At the r²SCAN on HSE06 geometries level, the N(O)–Sc(Hf) center in ordered Hf0.5Zr0.5O2 [Pc, No. 7] (polar orthorhombic phase, Hf and Zr in alternate (001) planes, charge +1, spin 1/2, on the O site with 2 Hf and 1 Zr at a mean 2.11 Å, about C1 symmetry, nucleus: O with 1 N at 1.39 Å, 1 Hf at 2.20 Å, 1 Sc at 2.27 Å and 1 Zr at 2.44 Å, 1.39 Å from the atom with the most spin) (remark: in a test radical the isotropic part was over 25% off the all-electron value) shows a Fermi contact hyperfine coupling a_iso of ¹⁷O of -23.4 MHz and a ¹⁷O dipolar hyperfine coupling T (A∥ = a_iso + 2T) of -22.7 MHz.
According to PBEsol on HSE06 geometries, the F(O)–Ga(Al) center in theta-Al2O3 (charge 0, spin 1/2, on the Al site with 4 O at a mean 1.77 Å and the O site with 3 Al at a mean 1.83 Å, about Cs symmetry, nucleus: O with 3 Al at 1.77 to 1.88 Å, 3.46 Å from the atom with the most spin, mean of 2 alike) (remark: this charge is never the stable one) has a Fermi contact hyperfine coupling a_iso of ¹⁷O of -13.4 MHz, a ¹⁷O dipolar hyperfine coupling T (A∥ = a_iso + 2T) of -0.80 MHz, an e²qQ/h for ¹⁷O of 3.12 MHz and a Voronoi atomic spin population ρ of 0.009 electrons.
According to DD-PBE0 on HSE06 geometries, Al on Hf's site next to W on Hf's site in monoclinic HfO2 [P21/c] (charge -1, spin 1, about C1 symmetry, nucleus: O with 2 Hf at 2.04 to 2.11 Å and 1 W at 2.08 Å, 2.08 Å from the atom with the most spin) has a Fermi contact hyperfine coupling a_iso of ¹⁷O of 1.89 MHz, a ¹⁷O dipolar hyperfine coupling T (A∥ = a_iso + 2T) of -2.96 MHz, an e²qQ/h for ¹⁷O of -2.80 MHz and a Voronoi atomic spin population ρ of 0.081 electrons.
At the PBEsol on HSE06 geometries level, La on Zr's site next to Si on Zr's site in monoclinic ZrO2 [P21/c] (charge 0, spin 1/2, about C1 symmetry, nucleus: O with 3 Zr at 2.03 to 2.14 Å, 2.66 Å from the atom with the most spin) (remark: a lower, rearranged state exists) shows a Fermi contact hyperfine coupling a_iso of ¹⁷O of -6.58 MHz, a ¹⁷O dipolar hyperfine coupling T (A∥ = a_iso + 2T) of -9.79 MHz, an e²qQ/h for ¹⁷O of 0.01 MHz and a Voronoi atomic spin population ρ of 0.063 electrons.